Calculated properties

Q: What does r2SCAN give for rhombohedral NaTaO3(01-12) in R-3c, #167?
A: The surface energy is 1.3 J m-2.

Task: estimate the r2SCAN result for tetragonal NaCaBi2 in P4/mmm, #123.
Answer: ρ 6.86 g/cm3, ΔE vs. competing phases 15 meV per atom, cohesive energy (E_coh) 2.58 eV/atom and electronic DOS g(E_F) 0.27 per eV per atom

Task: estimate the derived from HSE06, and from the Bethe-Salpeter equation (on r²SCAN's bands, from G0W0's gap), with any spin-orbit correction result for rhombohedral Na2TiTeO6 in R3, #146.
Answer: E_opt (lowest bright exciton, with any SOC correction) 4.21 eV

Q: What does HSE06+D3 give for rhombohedral BaPH in R3m, #160?
A: The calculated band-gap energy is 1.4 eV.

Task: estimate the the Bethe-Salpeter equation for an X-ray absorption spectrum (on r²SCAN's bands) result for rhombohedral RbBS2 in R-3c, #167 (remark: at one of S's 2 sites).
Answer: σ_abs at the first S K-edge XAS peak (BSE) 0.13 Mb

Q: What does DD-r²SCANH give for CsNdNb2O7 in Pmc21 (remark: 4f levels left out)?
A: The calculated band-gap energy is 5.0 eV.
In experiments on CsNdNb2O7 (phase not stated), the band gap is 3.64 eV (powder).

Task: estimate the r²SCAN+rVV10 result for orthorhombic NiSbAs in Pmn21, #31.
Answer: incompressibility 113 GPa

Task: estimate the r²SCAN+DMFT at 600 K with J = 1.2 eV and a fixed double counting result for orthorhombic GdCo2In in Pmma, #51 (j: 1.2, double counting: fixed, bands: r2scan, kelvin: 600).
Answer: sensitivity of the electrical resistivity to a factor-of-ten decrease in the assumed scattering rate 27 % and paramagnetic DMFT electronic thermal conductivity at 600 K 15.0 W/mK